Simulation summary

KAuCl4 in P21/c was studied in r²SCAN + SOC (remark: The undoped crystal's own electrons and holes change the coefficient by 10 μV/K or more up to 10¹⁸ per cm³ at 900 K, and the second set's often at heavier doping and lower temperature too. Those values hang on the gap, and on giving electrons and holes the same relaxation time. r2SCAN usually makes a gap too narrow. HSE06 gives these bands a gap of 2.59 eV; The holes are so heavy that they may hop rather than move in bands, which the calculation assumes), where its relaxation-time-normalized electrical conductivity of the undoped crystal at 900 K equals 0.00044 ×10¹⁸ per Ω m s.

Within r²SCAN + SOC, AuTe2Cl in Cmcm (remark: The undoped crystal's own electrons and holes change the coefficient by 10 μV/K or more up to 10²⁰ per cm³ at 300 K, up to 10²⁰ at 600 K and up to 10²⁰ at 900 K, and the second set's often at heavier doping and lower temperature too. Those values, of which some even have their sign reversed, hang on the overlap, and on giving electrons and holes the same relaxation time. r2SCAN can close a real gap. HSE06 gives these bands no gap) is found to have an undoped electrical conductivity over relaxation time along the a axis at 300 K of 54 ×10¹⁸ per Ω m s, an undoped electrical conductivity over relaxation time along the a axis at 600 K of 58 ×10¹⁸ per Ω m s, an undoped electrical conductivity over relaxation time along the a axis at 900 K of 65 ×10¹⁸ per Ω m s, a ratio of b-axis electrical conductivity to relaxation time at 300 K without doping of 0.88 ×10¹⁸ per Ω m s, a ratio of b-axis electrical conductivity to relaxation time at 600 K without doping of 1.1 ×10¹⁸ per Ω m s and a ratio of b-axis electrical conductivity to relaxation time at 900 K without doping of 1.3 ×10¹⁸ per Ω m s.

CuSbAs2 in I-42d was studied in r²SCAN + SOC (remark: The undoped crystal's own electrons and holes change the coefficient by 10 μV/K or more up to 10²⁰ per cm³ at 300 K, up to 10²⁰ at 600 K and up to 10²¹ at 900 K, and the second set's often at heavier doping and lower temperature too. Those values hang on the overlap, and on giving electrons and holes the same relaxation time. r2SCAN can close a real gap. HSE06 gives these bands no gap), where its undoped electrical conductivity over relaxation time along the a axis at 300 K equals 33 ×10¹⁸ per Ω m s, its undoped electrical conductivity over relaxation time along the a axis at 600 K equals 40 ×10¹⁸ per Ω m s, its undoped electrical conductivity over relaxation time along the a axis at 900 K equals 50 ×10¹⁸ per Ω m s, its intrinsic electrical conductivity in the c direction divided by the relaxation time at 300 K equals 38 ×10¹⁸ per Ω m s, its intrinsic electrical conductivity in the c direction divided by the relaxation time at 600 K equals 44 ×10¹⁸ per Ω m s and its intrinsic electrical conductivity in the c direction divided by the relaxation time at 900 K equals 53 ×10¹⁸ per Ω m s.

In2Te2S in I41md was studied in r²SCAN + SOC, where its relaxation-time-normalized electrical conductivity of the undoped crystal at 900 K equals 0.0012 ×10¹⁸ per Ω m s.

BiIn2Te4 in P4/nnc was studied in r²SCAN + SOC (remark: The undoped crystal's own electrons and holes change the coefficient by 10 μV/K or more up to 10¹⁸ per cm³ at 900 K, and the second set's often at heavier doping and lower temperature too. Those values hang on the gap, and on giving electrons and holes the same relaxation time. r2SCAN usually makes a gap too narrow. HSE06 gives these bands a gap of 1.17 eV), where its relaxation-time-normalized electrical conductivity of the undoped crystal at 600 K equals 0.0012 ×10¹⁸ per Ω m s and its relaxation-time-normalized electrical conductivity of the undoped crystal at 900 K equals 0.033 ×10¹⁸ per Ω m s.

Sr2TaO3N in Cmcm was studied in r²SCAN + SOC, where its relaxation-time-normalized electrical conductivity of the undoped crystal at 900 K equals 0.0027 ×10¹⁸ per Ω m s.

AgInTeS4 in Imma was studied in HSE06 + SOC, where its undoped electrical conductivity over relaxation time along the a axis at 600 K equals 0.00015 ×10¹⁸ per Ω m s, its undoped electrical conductivity over relaxation time along the a axis at 900 K equals 0.0098 ×10¹⁸ per Ω m s, its ratio of b-axis electrical conductivity to relaxation time at 600 K without doping equals 0.00039 ×10¹⁸ per Ω m s, its ratio of b-axis electrical conductivity to relaxation time at 900 K without doping equals 0.028 ×10¹⁸ per Ω m s, its intrinsic electrical conductivity in the c direction divided by the relaxation time at 600 K equals 0.00015 ×10¹⁸ per Ω m s and its intrinsic electrical conductivity in the c direction divided by the relaxation time at 900 K equals 0.0094 ×10¹⁸ per Ω m s.

BaAg2GeS4 in I-42m was studied in HSE06 + SOC, where its undoped electrical conductivity over relaxation time along the a axis at 900 K equals 0.00012 ×10¹⁸ per Ω m s and its intrinsic electrical conductivity in the c direction divided by the relaxation time at 900 K equals 7.3e-05 ×10¹⁸ per Ω m s.